Calculated properties

Q: What does PBE0@PBE give for a nanosheet of BaSr3F4I4 (remark: doubtful)?
A: The ionization potential is 7.87 eV.

Q: What does TPSS give for the neutral point defect V_Ga (site 2 of 3) in monoclinic ordered Ga0.5Al0.5N (Cm, no. 8) (24-atom host supercell)?
A: The maximum local spin moment is 0.514 Bohr magnetons.

Q: What does PBEsol give for the (11-20) surface of Cd2STe (R3m) (8.9 Å film)?
A: The ionization potential is 5.59 eV.

Task: estimate the PBE result for the point defect Sn_Co in face-centered cubic Co (sublattice concentration 1/27).
Answer: density of states within about 0.4 eV of the Fermi energy 1.131 states/eV per atom, spin polarisation near the Fermi level -64.19 % and maximum local spin moment 1.684 Bohr magnetons